With AM05, we obtain for Ni2PdPtV2 (space group Pmm2) (-1.5% (100) biaxial strain) a calculated band gap of 0.00 eV.
Calculations on AgGa2HgLa (space group F222) with GGA-PBEsol yield a calculated band gap of 0.00 eV.
Calculations on ZrS2Br2 (space group C2/m) with PBE0-1/3 yield a calculated band gap of 3.70 eV.
Calculations on K3P (tripotassium phosphide) (space group P63/mmc) with GGA-PBEsol yield a calculated band gap of 0.25 eV.
Calculations on Au4HfMn (space group C2/m) with HISS yield a calculated band gap of 0.00 eV.
Calculations on YScAl2N4 (space group C2/m) (+1.5% biaxial strain in the (001) plane) with r²SCAN yield a calculated band gap of 1.18 eV.
Calculations on GaAlBSb3 (space group Imm2) with HSE yield a calculated band gap of 0.56 eV.
Calculations on monoclinic HfO2 (space group P21/c) (+1.12% shear strain between [001] and [010]) with HSE yield a calculated band gap of 5.62 eV. Experiment gives unstrained HfO2 (monoclinic, P21/c) a band gap of 6.0 eV (approximate).
Calculations on Ni8W (space group I4/mmm) with GGA-PBEsol yield a calculated band gap of 0.00 eV.
With PBEsol+SOC, we obtain for MoRuTaW (space group P4mm) (in the TiTaMoRu lattice) a calculated band gap of 0.00 eV.
With HSE12+SOC, we obtain for AlGaYZn2 (space group Imm2) a calculated band gap of 0.00 eV.
With HSE, we obtain for BeCd2Te3 (space group P3m1) a calculated band gap of 1.95 eV.